At the r²SCAN + spin-orbit coupling level, MnNi₅Te [P4/mmm] shows a magnetocrystalline anisotropy coefficient of -0.18 MJ/m³ and a magnetocrystalline anisotropy (MCA) of -0.053 meV per magnetic atom. At the r²SCAN + spin-orbit coupling level, B₃NiV [Cmcm] shows a magnetocrystalline anisotropy coefficient of 0.0049 MJ/m³ and a magnetocrystalline anisotropy (MCA) of 0.0012 meV per magnetic atom. According to r²SCAN + spin-orbit coupling, Zr4Co3Ru [Pmmm] has a magnetocrystalline anisotropy coefficient of 0.0078 MJ/m³ and a magnetocrystalline anisotropy (MCA) of 0.0022 meV per magnetic atom. According to r²SCAN + spin-orbit coupling, Co₂S₆Ta₉ [P6̄2m] has a magnetocrystalline anisotropy coefficient of 0.36 MJ/m³ and a magnetocrystalline anisotropy (MCA) of 0.34 meV per magnetic atom. According to r²SCAN + spin-orbit coupling, Mn₄Ni₁₅Zn [P4/mmm] has a magnetocrystalline anisotropy coefficient of -0.040 MJ/m³ and a magnetocrystalline anisotropy (MCA) of -0.0031 meV per magnetic atom. At the r²SCAN + spin-orbit coupling level, orthorhombic F₃KMn [Pnma] shows a magnetocrystalline anisotropy coefficient of 0.0003 MJ/m³ and a magnetocrystalline anisotropy (MCA) of 0.0001 meV per magnetic atom. At the r²SCAN + spin-orbit coupling level, AlCo₈ [I4/mmm] shows a magnetocrystalline anisotropy coefficient of -0.15 MJ/m³ and a magnetocrystalline anisotropy (MCA) of -0.012 meV per magnetic atom. According to r²SCAN + spin-orbit coupling, F₄FeRb [P4/mmm] has a magnetocrystalline anisotropy coefficient of 0.075 MJ/m³ and a magnetocrystalline anisotropy (MCA) of 0.045 meV per magnetic atom. At the r²SCAN + spin-orbit coupling level, MnSc₄Zn₃ [P4/mmm] shows a magnetocrystalline anisotropy coefficient of -0.063 MJ/m³ and a magnetocrystalline anisotropy (MCA) of -0.059 meV per magnetic atom. At the r²SCAN + spin-orbit coupling level, CrB [Cmcm] shows a magnetocrystalline anisotropy coefficient of 0.046 MJ/m³ and a magnetocrystalline anisotropy (MCA) of 0.0048 meV per magnetic atom. At the r²SCAN + spin-orbit coupling level, Rh5CuZn4 [P4/mmm] shows a magnetocrystalline anisotropy coefficient of 0.88 MJ/m³ and a magnetocrystalline anisotropy (MCA) of 0.36 meV per magnetic atom. At the r²SCAN + spin-orbit coupling level, Fe₂MoNi [I4̄m2] shows a magnetocrystalline anisotropy coefficient of -0.30 MJ/m³ and a magnetocrystalline anisotropy (MCA) of -0.045 meV per magnetic atom.